DFT results

RhPS (Pca2<sub>1</sub>, no. 29) by r²SCAN+rVV10 → volume 15.0 Å³/atom
rhombohedral Mg2NPb (R-3m, no. 166) by G₀W₀@r²SCAN → lifetime of electrons at 2 eV by G0W0 9.2 fs, inelastic mean free path of electrons at 2 eV by G0W0 13.5 nm, inelastic mean free path of electrons at 5 eV by G0W0 2.2 nm, lifetime of holes at 2 eV by G0W0 4.9 fs, inelastic mean free path of holes at 2 eV by G0W0 2.4 nm
BaBi<sub>3</sub>O<sub>4</sub>SeCl (P4/nmm, no. 129) by DFT (r2SCAN) → formation energy -1.63 eV/atom
niobium technetium nitride (NbTcN) (P4/nmm, no. 129) by DFT (r2SCAN) → volume 12.0 Å³/atom